DFT results

vdW-DF-cx predicts that NbTe2I2 (space group C2/m) has an exfoliation energy (E_exf) of 17.5 meV Å⁻². r²SCAN+rVV10 predicts that alpha-SnO (space group P4/nmm) has an exfoliation energy (E_exf) of 30.5 meV Å⁻² and an exfoliation energy excluding the vdW contribution of 13.1 meV Å⁻². r²SCAN+rVV10 gives LaI2 (space group P-3m1) an exfoliation energy (E_exf) of 13.7 meV Å⁻².